Calculations on ZrPtGe (F-43m) with DFT-PBEsol yield a lowest optical phonon frequency at Γ (imaginary shown as negative) of 177.8 cm⁻¹, an average high-frequency dielectric constant of 17.23, an orientationally averaged refractive index in the long-wavelength limit of 4.151 and a refractive index difference ne − no of 0.000. With DFT-r2SCAN, we obtain for GeSi3 (P-4m2) a theoretical energy band gap of 0.56 eV. Calculations on PbGaSiH (P3m1) with DFT-HSE06 yield a theoretical energy band gap of 0.00 eV. Calculations on WVC₂ (P-3m1) with DFT-r2SCAN yield a bulk resistivity at room temperature of 31.1 μΩ·cm. Calculations on ZnCd₃O₄ (Pm-3m) with rSCAN (remark: doubtful: it includes the strain energy of another functional's geometry) yield an E_f of -1.26 eV atom⁻¹. With PBE+SOC, we obtain for A15 V₃Sn a density of states within about 0.2 eV of the Fermi energy of 1.475 states/eV per atom. In experiments on unstrained Li3Sb (β, Fm-3m), the band gap is 1.25 eV. With HSE06@PBE, we obtain for Li₃Sb (Fm-3m) (+0.8% uniaxial strain along [110]) a theoretical energy band gap of 1.16 eV. With DFT-PBE, we obtain for InAl2P2As (I-4m2) (remark: doubtful) an electron effective mass of 0.34 mₑ. Calculations on HfWRuC (P-6m2) with PET-MAD-S 1.6 (machine-learned potential) yield a shear modulus (VRH average) of 106.7 GPa, a Young's modulus E in the Hill approximation of 279.6 GPa, a single-crystal elastic constant C11 of 413.3 GPa, a single-crystal elastic constant C12 of 126.7 GPa, a single-crystal elastic constant C13 of 167.9 GPa and a single-crystal elastic constant C33 of 472.3 GPa. With PET-OMAD-S (machine-learned potential), we obtain for YAg₂ (I4/mmm) a single-crystal elastic constant C44 of 37.77 GPa and a polycrystalline Poisson's ratio ν (Hill average) of 0.321. With MACE-MPA-0 (machine-learned potential), we obtain for chalcopyrite-type LiPN₂ (-1% uniaxial strain along [100]) an elastic strain energy of 0.520 meV per atom and an applied uniaxial stress (σ > 0 for tension) of -1.731 GPa. Calculations on rocksalt LaS (Fm-3m) with SCAN yield a density of states within about 0.4 eV of the Fermi energy of 0.523 states/eV per atom.